Computed values

r²SCAN+D3(BJ)-ATM predicts that trigonal Ta₂NbMo₃C₃ (space group P3m1) has a formation energy per atom of -0.43 eV atom⁻¹.

LDA predicts that trigonal NaInRuH₆ (space group P312) has a formation energy per atom of -0.27 eV atom⁻¹.

r²SCAN+rVV10 predicts that NbMoSeTe3 (space group P3m1) has a formation energy per atom of -0.54 eV atom⁻¹.

vdW-DF3-opt1 gives orthorhombic Hf₃ZrN₄ (space group Cmmm) a formation energy per atom of -2.02 eV atom⁻¹.

r²SCAN+SOC gives Cd3In2GaP3Se3 (space group Cm) a formation energy per atom of -0.55 eV atom⁻¹.

r2SCAN gives trigonal BaLaAg₂Sn₂ (space group P3̄m1) a formation energy per atom of -0.65 eV atom⁻¹.

TPSS gives tetragonal AuSn₂In (space group P4/mmm) (remark: doubtful: it includes the strain energy of another functional's geometry) a formation energy per atom of -0.03 eV atom⁻¹.

TM predicts that Ti₂CCl₂ MXene (remark: doubtful: it includes the strain energy of another functional's geometry) has a formation energy per atom of -1.53 eV atom⁻¹.

PET-OMat-S (machine-learned potential) gives W3Mo3Al2C4 (space group P-3m1) a formation energy per atom of -0.02 eV atom⁻¹.

vdW-DF2 predicts that orthorhombic Au₂MgSiS₄ (space group Pmn2₁) has a formation energy per atom of -0.68 eV atom⁻¹.

HSE06 gives Mg4TeS3 (space group Cm) a formation energy per atom of -1.40 eV atom⁻¹.

LDA gives rhombohedral BeCdHg₃S₅ (space group R3m) a formation energy per atom of -0.43 eV atom⁻¹.

LDA gives cubic Ti₂NbGa (space group Fm3̄m) a formation energy per atom of -0.30 eV atom⁻¹.

r2SCAN gives cubic Hf₄N (space group Pm3̄m) a formation energy per atom of -0.76 eV atom⁻¹.

MS0 gives orthorhombic Ti₃Co₂IrAl₆ (space group Cmmm) a formation energy per atom of -0.61 eV atom⁻¹.

TPSS gives orthorhombic CdZn₄S₃Te₂ (space group Imm2) (remark: doubtful: it includes the strain energy of another functional's geometry) a formation energy per atom of -0.56 eV atom⁻¹.